First-principles data

Within LDA, Sn substituting for Sb in SbNbO4 in Pna21 (12.5% Sn) is found to have a net magnetic moment of the simulation cell (spin only) of 1.005 μB and a largest single-site spin moment (m_max) of 0.376 μB.
Within r2SCAN, Hf substituting for Ta (next to 7 Ge and 3 Si) in Ta3Ge5Si in C2 (1 in 9) is found to have an average DOS within approximately ±0.4 eV of the Fermi level of 0.287 states/eV per atom.
MgZnO2 in Pmc21 was studied in HSE06@PBE, where its calculated Eg equals 3.9 eV. When Mg0.5Zn0.5O (alloy) is measured, the band gap is 4.5 eV (film, metastable solid solution).
MoSSe in Cm was studied in PBE+D3(BJ), where its volume equals 19 A^3/atom.